{"compound": "LiGe", "space_group": "Immm", "method": "r2SCAN", "mean density of states in a window of roughly ±0.2 eV centred on EF [states/eV per atom]": 0.164, "mean Fermi speed [10⁵ m/s]": 6.962}
{"compound": "ordered Sn₀.₃₇₅Si₀.₁₂₅Ge₀.₅", "space_group": "Cm", "system": "uniaxial strain ε = -2.25% along [010]", "method": "LDA", "mean density of states in a window of roughly ±0.2 eV centred on EF [states/eV per atom]": 0.120}
{"compound": "YNbCS", "space_group": "R3m", "system": "cell parameters taken from ScNbCS", "method": "r2SCAN", "mean density of states in a window of roughly ±0.2 eV centred on EF [states/eV per atom]": 0.247, "mean Fermi speed [10⁵ m/s]": 3.880}
{"compound": "Sr₂PbO₃", "space_group": "Immm", "method": "r2SCAN", "mean density of states in a window of roughly ±0.2 eV centred on EF [states/eV per atom]": 0.146}
{"compound": "BiSbO₄ (bismuth antimonate)", "space_group": "P-4m2", "method": "PBE", "mean density of states in a window of roughly ±0.2 eV centred on EF [states/eV per atom]": 0.251}
{"compound": "NdVO₃", "space_group": "Pm-3m", "method": "r2SCAN+rVV10", "mean density of states in a window of roughly ±0.2 eV centred on EF [states/eV per atom]": 1.446, "spin polarization around the Fermi energy [%]": 99.67, "maximum atom-resolved spin moment [μB]": 3.085}
{"compound": "NiCo₅Pd₂", "space_group": "P3m1", "method": "r2SCAN", "mean density of states in a window of roughly ±0.2 eV centred on EF [states/eV per atom]": 0.781, "spin polarization around the Fermi energy [%]": -61.65, "maximum atom-resolved spin moment [μB]": 2.022}
{"compound": "Cu2AsBr", "space_group": "R3m", "method": "LDA (VWN)", "mean density of states in a window of roughly ±0.2 eV centred on EF [states/eV per atom]": 0.342, "mean Fermi speed [10⁵ m/s]": 5.155}
{"compound": "SrHfTe₆", "system": "ultrathin sheet", "method": "PBE", "mean density of states in a window of roughly ±0.2 eV centred on EF [states/eV per atom]": 0.363}
{"compound": "ZrS2", "space_group": "P63/mmc", "method": "PBEsol", "remark": "doubtful", "mean density of states in a window of roughly ±0.2 eV centred on EF [states/eV per atom]": 0.201}
{"compound": "ordered W₀.₂₅Mo₀.₇₅", "space_group": "R-3m", "method": "r2SCAN+rVV10", "mean density of states in a window of roughly ±0.2 eV centred on EF [states/eV per atom]": 0.516, "mean Fermi speed [10⁵ m/s]": 7.999}
{"compound": "ordered SnSi₁.₅Ge₁.₅C", "space_group": "R3m", "system": "+2.4% (0001) biaxial strain, out-of-plane dimension fixed", "method": "PBE", "mean density of states in a window of roughly ±0.2 eV centred on EF [states/eV per atom]": 0.061, "energy difference ΔE with respect to the unstrained lattice [meV/atom]": 11.89, "mean in-plane stress σ∥ (positive = tensile) [GPa]": 3.892}
{"compound": "In₂GaTe₂Se", "space_group": "Immm", "system": "uniaxial strain ε = +3% along [010]", "method": "LDA (VWN)", "mean density of states in a window of roughly ±0.2 eV centred on EF [states/eV per atom]": 0.364}
{"compound": "ZrSi₃N₄", "space_group": "R-3m", "method": "PBE", "mean density of states in a window of roughly ±0.2 eV centred on EF [states/eV per atom]": 0.203}
{"compound": "MoReSe₄", "system": "ultrathin sheet, cell parameters taken from MoReS₄", "method": "LDA", "mean density of states in a window of roughly ±0.2 eV centred on EF [states/eV per atom]": 0.370}
{"compound": "K₂ZrWO₆", "space_group": "P4/mmm", "method": "TPSS", "mean density of states in a window of roughly ±0.2 eV centred on EF [states/eV per atom]": 0.098}
{"compound": "ordered Ta₀.₅Nb₀.₅Mo", "space_group": "Pmmm", "system": "shear strain of +4.5% between the [010] and [001] directions", "method": "PBEsol", "mean density of states in a window of roughly ±0.2 eV centred on EF [states/eV per atom]": 0.645, "mean Fermi speed [10⁵ m/s]": 6.811, "energy difference ΔE with respect to the unstrained lattice [meV/atom]": 11.23, "shear component of the stress tensor [GPa]": 5.103}
{"compound": "NiCu", "space_group": "P-6m2", "system": "-3% (0001) biaxial strain, out-of-plane dimension fixed", "method": "PBE", "remark": "doubtful", "mean density of states in a window of roughly ±0.2 eV centred on EF [states/eV per atom]": 1.142}
{"compound": "FeB4", "space_group": "Pnnm", "system": "at 5 GPa", "method": "RPBE", "mean density of states in a window of roughly ±0.2 eV centred on EF [states/eV per atom]": 0.339}
{"compound": "LuTiSi", "space_group": "P4/nmm", "method": "revPBE", "mean density of states in a window of roughly ±0.2 eV centred on EF [states/eV per atom]": 0.882}
{"compound": "Ti₅RuAlC₃", "space_group": "R3m", "method": "r2SCAN", "mean density of states in a window of roughly ±0.2 eV centred on EF [states/eV per atom]": 0.425}
{"compound": "PtAgCu₂", "space_group": "R-3m", "method": "PBE", "mean density of states in a window of roughly ±0.2 eV centred on EF [states/eV per atom]": 0.373}
{"compound": "NbTi₃C₂Si₂", "space_group": "Pmm2", "system": "+1% equibiaxial strain in (010)", "method": "optB88-vdW", "mean density of states in a window of roughly ±0.2 eV centred on EF [states/eV per atom]": 0.724, "energy difference ΔE with respect to the unstrained lattice [meV/atom]": 2.880, "mean in-plane stress σ∥ (positive = tensile) [GPa]": 2.932}
{"compound": "PbSrTa₂O₆", "space_group": "P4/mmm", "method": "r2SCAN+SOC", "remark": "doubtful", "mean density of states in a window of roughly ±0.2 eV centred on EF [states/eV per atom]": 0.429}
{"compound": "MnFeNi₆", "space_group": "P4/mmm", "system": "+2% equibiaxial strain in (001)", "method": "LAK", "mean density of states in a window of roughly ±0.2 eV centred on EF [states/eV per atom]": 0.360, "spin polarization around the Fermi energy [%]": -16.87, "maximum atom-resolved spin moment [μB]": 3.732}
{"compound": "ordered NbAs₀.₅P₀.₅", "space_group": "Imm2", "system": "uniaxial strain ε = +1.5% along [010]", "method": "optB88-vdW", "mean density of states in a window of roughly ±0.2 eV centred on EF [states/eV per atom]": 0.201, "energy difference ΔE with respect to the unstrained lattice [meV/atom]": 2.105, "uniaxial normal stress (compression negative) [GPa]": 2.807}
{"compound": "Ti2SiGe", "space_group": "Pmmm", "method": "PBEsol", "mean density of states in a window of roughly ±0.2 eV centred on EF [states/eV per atom]": 0.590}
{"compound": "NdLaBr₄", "system": "ultrathin sheet, +1.5% equibiaxial in-plane strain", "method": "PBEsol", "mean density of states in a window of roughly ±0.2 eV centred on EF [states/eV per atom]": 0.991, "spin polarization around the Fermi energy [%]": 76.31, "maximum atom-resolved spin moment [μB]": 3.435, "energy difference ΔE with respect to the unstrained lattice [meV/atom]": 3.862, "mean normal membrane stress (tension positive) [N/m]": 0.988}
{"compound": "ordered Zr₀.₅Ti₀.₅SeTe", "space_group": "P2/m", "system": "-2.4% equibiaxial strain in (001)", "method": "PBEsol", "mean density of states in a window of roughly ±0.2 eV centred on EF [states/eV per atom]": 0.311}
{"compound": "ordered Ga₀.₅Al₀.₅Bi", "space_group": "P3m1", "method": "r2SCAN", "mean density of states in a window of roughly ±0.2 eV centred on EF [states/eV per atom]": 0.024}
{"compound": "Ge2SbGaTe5", "space_group": "P3m1", "system": "-1.5% biaxial strain in the (0001) plane", "method": "r2SCAN", "remark": "doubtful", "mean density of states in a window of roughly ±0.2 eV centred on EF [states/eV per atom]": 0.294}
{"compound": "bcc elemental antimony", "method": "PBEsol", "mean density of states in a window of roughly ±0.2 eV centred on EF [states/eV per atom]": 0.594, "mean Fermi speed [10⁵ m/s]": 14.70}